1. hexagonal CoNiSi (space group No. 194), same cell size and shape as CoPdSi: DFT (PBEsol) magnetization M 0.00 Bohr magnetons per atom
2. tetragonal RuNi2Pt2Pd (space group No. 123): PET-OMat-S (machine-learned potential) shear modulus (VRH average) 92.06 GPa, VRH Young's modulus 241.3 GPa, C11 349.7 GPa, C12 139.3 GPa, C13 171.5 GPa, C33 257.9 GPa
3. orthorhombic Ti4N3O (space group No. 65), same cell size and shape as Ti4C3O: DFT (PBEsol) electronic density of states near the Fermi level (within about 0.2 eV) 0.408 states/eV per atom
4. orthorhombic MgCu2SiTe4 (space group No. 38): SevenNet-l3i5 (machine-learned potential) mean atomic volume 29.0 Å3/atom